* wurtzite-phase Al₀.₆₇Sc₀.₃₃N(0001) layer between two platinum (111) contacts held at the same potential, 8 cation planes thick, ordered alloy with zigzag chains of the rarer cation, fcc Pt strained to fit the film, abrupt single-domain model, with 1/3 H added for each outermost cation at its top interface, polarized toward the top interface: PBEsol with a finer k-mesh on r2SCAN+rVV10 geometries (remark: the same calculation in HSE06 missed its lab check) electron Schottky barrier height with polarization pointing away from the interface 1.56 eV, electron barrier Φ_e at the interface with positive bound polarization charge 1.80 eV, hole barrier height for polarization directed away from the interface 1.30 eV, p-type SBH (polarization into the interface) 1.06 eV
* (001)-oriented polar orthorhombic Hf₀.₅Zr₀.₅O₂ (space group Pca2_1) between short-circuited (110)-oriented tungsten electrodes, t = 8 cation layers, cation-ordered, W (bcc) strained to lattice-match the film, abrupt monodomain model, P = 0 for cubic fluorite, upper interface with Al on every outermost cation site and 1/2 V_O per site, P up (toward the upper interface): PBEsol on r2SCAN+rVV10 geometries (remark: the same calculation in HSE06 missed its lab check) electron Schottky barrier height with polarization pointing away from the interface 1.36 eV, electron barrier Φ_e at the interface with positive bound polarization charge 1.25 eV, hole barrier height for polarization directed away from the interface 2.69 eV, p-type SBH (polarization into the interface) 2.80 eV
* tetragonal PbTiO₃(001) thin film (space group P4mm) with platinum (001) top and bottom electrodes shorted together, abrupt interfaces, fcc Pt metal strained to match a single-domain, PbO-terminated film of 17 cation planes, biaxial film strain -1%: PBEsol on r2SCAN+rVV10 geometries (remark: the same calculation in HSE06 missed its lab check) electron Schottky barrier height with polarization pointing away from the interface 1.17 eV, electron barrier Φ_e at the interface with positive bound polarization charge 0.79 eV, hole barrier height for polarization directed away from the interface 0.53 eV, p-type SBH (polarization into the interface) 0.91 eV
* (001)-oriented polar orthorhombic Hf₀.₅Zr₀.₅O₂ (space group Pca2_1) between short-circuited (110)-oriented molybdenum electrodes, t = 8 cation layers, cation-ordered, Mo (bcc) strained to lattice-match the film, abrupt monodomain model, P = 0 for cubic fluorite, upper interface with La on every outermost cation site and 1/2 V_O per site, P up (toward the upper interface): PBEsol on r2SCAN+rVV10 geometries (remark: the same calculation in HSE06 missed its lab check) electron Schottky barrier height with polarization pointing away from the interface 1.34 eV, electron barrier Φ_e at the interface with positive bound polarization charge 1.29 eV, hole barrier height for polarization directed away from the interface 2.68 eV, p-type SBH (polarization into the interface) 2.73 eV
* (111)-oriented polar orthorhombic Hf₀.₅Zr₀.₅O₂ (space group Pca2_1) between short-circuited (0001)-oriented ruthenium electrodes, 6 cation planes thick, ordered alloy, at +1% biaxial strain, hcp Ru strained to fit the film, abrupt single-domain model, polarization counted from cubic fluorite: LDA on r2SCAN+rVV10 geometries (remark: the same calculation in HSE06 missed its lab check) electron Schottky barrier height with polarization pointing away from the interface 1.50 eV, electron barrier Φ_e at the interface with positive bound polarization charge 1.68 eV, hole barrier height for polarization directed away from the interface 2.43 eV, p-type SBH (polarization into the interface) 2.25 eV